First-principles data

Q: What does LAK on r2SCAN geometries give for an In atom (bonded to 5 O; to 6 O without the defect; 3.60 Å from the defect) at an O vacancy holding one H (charge -1; as H on metal; the missing O was bonded to 1 In, 1 Ga and 2 Zn; nearest metals Zn at 1.9 Å, Ga at 1.9 Å, Zn at 2.4 Å, In at 3.2 Å and Ga at 3.4 Å) in amorphous InGaZnO_x (In/Ga/Zn molar ratio 3/1/2) (remark: such values missed their lab check, which had only other elements; a learned potential made the glass; it may ionize in a larger cell; metals trap two of the electrons, and in HSE06 such forms are almost never as stable as charge +1)?
A: The quadrupole coupling C_Q of ¹¹⁵In is 301 MHz.

Q: What does HSE06 on r2SCAN geometries give for an In atom (bonded to 6 O at 2.09 to 2.45 Å) in amorphous InGaZnO4 (cooled at 270 K/ps) (defect-free, quenched sample 4) (remark: such values missed their lab check, which had only other elements; a learned potential made the glass)?
A: The quadrupole coupling C_Q of ¹¹⁵In is 192 MHz.

Task: estimate the LAK on r2SCAN geometries result for an In atom (bonded to 6 O; 3.90 Å from the defect) at interstitial H (charge -1; as H on metal; nearest metals Zn at 1.7 Å, In at 2.0 Å, In at 3.0 Å, Zn at 3.1 Å and In at 3.5 Å) in amorphous In-Ga-Zn oxide (In:Ga:Zn = 5:1:3) (remark: such values missed their lab check, which had only other elements; a learned potential made the glass; usually not the lowest form at this charge).
Answer: quadrupole coupling C_Q of ¹¹⁵In -102 MHz

Q: What does DFT (r2SCAN) give for an In atom (bonded to 7 O at 2.10 to 2.59 Å) in amorphous In-Ga-Zn oxide (In:Ga:Zn = 5:1:6) (defect-free, quenched sample 2) (remark: such values missed their lab check, which had only other elements; a learned potential made the glass)?
A: The quadrupole coupling C_Q of ¹¹⁵In is -185 MHz and the field-gradient asymmetry η is 0.59.

Q: What does DFT (r2SCAN) give for an In atom (bonded to 5 O and 1 H; to 5 O without the defect; 1.99 Å from the defect) at interstitial H (charge -1; as H on metal; nearest metals Ga at 1.8 Å, In at 2.0 Å, Ga at 2.8 Å, Ga at 3.0 Å and Ga at 3.2 Å) in amorphous In-Ga-Zn oxide (In:Ga:Zn = 2:3:1) (remark: such values missed their lab check, which had only other elements; a learned potential made the glass; usually not the lowest form at this charge)?
A: The quadrupole coupling C_Q of ¹¹⁵In is 236 MHz and the field-gradient asymmetry η is 0.46.

Q: What does r2SCAN with semicore states give for an In atom (bonded to 5 O at 2.06 to 2.23 Å) in amorphous In-Ga-Zn oxide (In:Ga:Zn = 2:1:2) (defect-free, quenched sample 4) (remark: such values missed their lab check, which had only other elements; a learned potential made the glass)?
A: The quadrupole coupling C_Q of ¹¹⁵In is 94 MHz.

Task: estimate the DFT (r2SCAN) result for an In atom (bonded to 5 O at 2.05 to 2.48 Å) in amorphous In-Ga-Zn oxide (In:Ga:Zn = 1:2:1) (defect-free, quenched sample 1) (remark: such values missed their lab check, which had only other elements; a learned potential made the glass).
Answer: quadrupole coupling C_Q of ¹¹⁵In 207 MHz and field-gradient asymmetry η 0.55

Q: What does HSE06 on r2SCAN geometries give for an In atom (neighbours O at 2.17, 2.20, 2.24, 2.26, 2.27 and 2.33 Å; nearest metal Ga at 2.94 Å; 1.98 Å from the defect) at an O vacancy (charge +2; the missing O was bonded to 4 In; nearest metals In at 2.0 Å, In at 2.2 Å, In at 2.3 Å, In at 3.0 Å and Ga at 3.2 Å) in amorphous ternary oxide containing indium and gallium in a mole ratio of 3 to 1 (remark: such values missed their lab check, which had only other elements; a learned potential made the glass; the sign means little, as η is near 1)?
A: The quadrupole coupling C_Q of ¹¹⁵In is -97 MHz and the field-gradient asymmetry η is 0.96.